Calculated properties

IrCs₂OCl₅ (space group I4mm, No. 107) / LDA / reflectance at a wavelength of 58.4 nm from time-dependent density functional theory: 10.2 % / reflectance at a wavelength of 30.4 nm from time-dependent density functional theory: 0.38 % / inverse absorption coefficient α⁻¹ at 58.4 nm from time-dependent density functional theory: 10.5 nm / inverse absorption coefficient α⁻¹ at 30.4 nm from time-dependent density functional theory: 72.3 nm
Al₂Mg₅Te₈ (space group I4̄m2, No. 119) / r2SCAN / reflectance at a wavelength of 58.4 nm from time-dependent density functional theory: 1.73 % / reflectance at a wavelength of 30.4 nm from time-dependent density functional theory: 0.01 % / inverse absorption coefficient α⁻¹ at 58.4 nm from time-dependent density functional theory: 65.7 nm / inverse absorption coefficient α⁻¹ at 30.4 nm from time-dependent density functional theory: 139.3 nm
Si2BAs (space group R3m) / r2SCAN / reflectance at a wavelength of 58.4 nm from time-dependent density functional theory: 9.6 % / reflectance at a wavelength of 30.4 nm from time-dependent density functional theory: 0.20 % / inverse absorption coefficient α⁻¹ at 58.4 nm from time-dependent density functional theory: 42.3 nm / inverse absorption coefficient α⁻¹ at 30.4 nm from time-dependent density functional theory: 101.3 nm
Ba4FeIrO8 (space group Cmmm) / r2SCAN / reflectance at a wavelength of 58.4 nm from time-dependent density functional theory: 13.5 % / reflectance at a wavelength of 30.4 nm from time-dependent density functional theory: 1.39 % / inverse absorption coefficient α⁻¹ at 58.4 nm from time-dependent density functional theory: 5.5 nm / inverse absorption coefficient α⁻¹ at 30.4 nm from time-dependent density functional theory: 23.0 nm
VSrS₃ (space group Cmc2₁, No. 36) / LDA / reflectance at a wavelength of 58.4 nm from time-dependent density functional theory: 5 % / reflectance at a wavelength of 30.4 nm from time-dependent density functional theory: 0.32 % / inverse absorption coefficient α⁻¹ at 58.4 nm from time-dependent density functional theory: 14.7 nm / inverse absorption coefficient α⁻¹ at 30.4 nm from time-dependent density functional theory: 51.7 nm
FeMnNiO₄ (space group Imma, No. 74) / LDA / reflectance at a wavelength of 58.4 nm from time-dependent density functional theory: 9 % / reflectance at a wavelength of 30.4 nm from time-dependent density functional theory: 1.85 % / inverse absorption coefficient α⁻¹ at 58.4 nm from time-dependent density functional theory: 8.3 nm / inverse absorption coefficient α⁻¹ at 30.4 nm from time-dependent density functional theory: 12.1 nm